Calculated properties

1. a-In–Ga–Zn–O with cation ratio In:Ga:Zn = 10:1:1, In atom (bonded to 6 O; 3.65 Å from the defect) at an O vacancy (charge 0; the missing O was bonded to 4 In; nearest metals In at 1.9 Å, In at 2.1 Å, In at 2.3 Å, In at 2.3 Å and In at 3.4 Å): HSE06 on r²SCAN geometries (remark: such values missed their lab check, which had only other elements; a learned potential made the glass) ¹¹⁵In quadrupole coupling C_Q (eQV_zz/h) 162 MHz
2. amorphous form of InGaZnO4, In atom (bonded to 6 O; 3.98 Å from the defect) at an O vacancy holding one H (charge -1; as H on metal; the missing O was bonded to 2 Ga and 1 Zn; nearest metals Ga at 1.9 Å, Zn at 2.1 Å, Ga at 2.7 Å, Ga at 3.1 Å and Zn at 3.4 Å): LAK on r²SCAN geometries (remark: such values missed their lab check, which had only other elements; a learned potential made the glass; it may ionize in a larger cell; metals trap two of the electrons, and in HSE06 such forms are almost never as stable as charge +1) ¹¹⁵In quadrupole coupling C_Q (eQV_zz/h) 152 MHz
3. a-In–Ga–Zn–O with cation ratio In:Ga:Zn = 4:2:3, In atom (bonded to 5 O; to 6 O without the defect; 3.91 Å from the defect) at an O vacancy (charge 0; the missing O was bonded to 1 In, 1 Ga and 1 Zn; nearest metals In at 1.4 Å, Zn at 1.9 Å, Zn at 2.7 Å, Ga at 3.1 Å and In at 3.4 Å): r2SCAN (remark: such values missed their lab check, which had only other elements; a learned potential made the glass) ¹¹⁵In quadrupole coupling C_Q (eQV_zz/h) -237 MHz, quadrupole asymmetry parameter η 0.75
4. a-In–Ga–Zn–O with cation ratio In:Ga:Zn = 3:1:1, In atom (bonded to 6 O; 3.42 Å from the defect) at an O vacancy holding one H (charge -1; as H on metal; the missing O was bonded to 2 In and 1 Ga; nearest metals Ga at 1.9 Å, In at 2.2 Å, In at 2.5 Å, In at 3.5 Å and In at 3.7 Å): HSE06 on r²SCAN geometries (remark: such values missed their lab check, which had only other elements; a learned potential made the glass; it may ionize in a larger cell; metals trap two of the electrons, and in HSE06 such forms are almost never as stable as charge +1) ¹¹⁵In quadrupole coupling C_Q (eQV_zz/h) -248 MHz
5. amorphous In-Ga-Zn oxide (In:Ga:Zn = 2:1:2), In atom (bonded to 6 O at 2.10 to 2.60 Å), defect-free, quenched sample 3: LAK on r²SCAN geometries (remark: such values missed their lab check, which had only other elements; a learned potential made the glass; the sign means little, as η is near 1) ¹¹⁵In quadrupole coupling C_Q (eQV_zz/h) -115 MHz
6. indium gallium oxide (amorphous, 3 In per 1 Ga), In atom (bonded to 5 O and 1 H; to 6 O without the defect; 2.01 Å from the defect) at an O vacancy holding one H (charge +1; as H on metal; the missing O was bonded to 1 In and 2 Ga; nearest metals Ga at 1.7 Å, In at 2.2 Å, Ga at 2.4 Å, Ga at 2.7 Å and Ga at 3.5 Å): LAK on r²SCAN geometries (remark: such values missed their lab check, which had only other elements; a learned potential made the glass) ¹¹⁵In quadrupole coupling C_Q (eQV_zz/h) 134 MHz
7. indium gallium oxide (amorphous, 1 In per 5 Ga), In atom (bonded to 6 O; 3.97 Å from the defect) at an O vacancy (charge 0; the missing O was bonded to 3 Ga; nearest metals Ga at 1.4 Å, Ga at 1.5 Å, Ga at 2.3 Å, Ga at 2.7 Å and Ga at 3.4 Å): r2SCAN (remark: such values missed their lab check, which had only other elements; a learned potential made the glass; includes a lasting rearrangement of the glass) ¹¹⁵In quadrupole coupling C_Q (eQV_zz/h) -156 MHz, quadrupole asymmetry parameter η 0.60
8. amorphous In-Zn oxide (In:Zn = 1:1), In atom (bonded to 6 O at 2.12 to 2.35 Å), defect-free, quenched sample 2: r²SCAN with semicore states (remark: such values missed their lab check, which had only other elements; a learned potential made the glass) ¹¹⁵In quadrupole coupling C_Q (eQV_zz/h) 255 MHz
9. a-In–Ga–Zn–O with cation ratio In:Ga:Zn = 4:1:1, In atom (bonded to 6 O; 2.87 Å from the defect) at interstitial H (charge +1; as a hydroxyl; nearest metals In at 2.7 Å, Ga at 2.7 Å, In at 2.7 Å, In at 2.8 Å and In at 2.9 Å): HSE06 on r²SCAN geometries (remark: such values missed their lab check, which had only other elements; a learned potential made the glass) ¹¹⁵In quadrupole coupling C_Q (eQV_zz/h) 172 MHz
10. a-In–Ga–Zn–O with cation ratio In:Ga:Zn = 5:1:6, In atom (bonded to 6 O at 2.09 to 2.44 Å), undefected host, quenched structure no. 3: LAK on r²SCAN geometries (remark: such values missed their lab check, which had only other elements; a learned potential made the glass; the sign means little, as η is near 1) ¹¹⁵In quadrupole coupling C_Q (eQV_zz/h) 265 MHz
11. a-In–Ga–Zn–O with cation ratio In:Ga:Zn = 5:1:3, In atom (bonded to 6 O at 2.06 to 2.61 Å), undefected host, quenched structure no. 3: HSE06 on r²SCAN geometries (remark: such values missed their lab check, which had only other elements; a learned potential made the glass) ¹¹⁵In quadrupole coupling C_Q (eQV_zz/h) -289 MHz
12. amorphous form of In2O3, In atom (bonded to 6 O; 2.66 Å from the defect) at interstitial H (charge -1; as a hydroxyl; nearest metals In at 2.6 Å, In at 2.7 Å, In at 2.7 Å, In at 2.8 Å and In at 2.9 Å): HSE06 on r²SCAN geometries (remark: such values missed their lab check, which had only other elements; a learned potential made the glass; it may ionize in a larger cell; metals trap two of the electrons, and in HSE06 such forms are almost never as stable as charge +1) ¹¹⁵In quadrupole coupling C_Q (eQV_zz/h) 230 MHz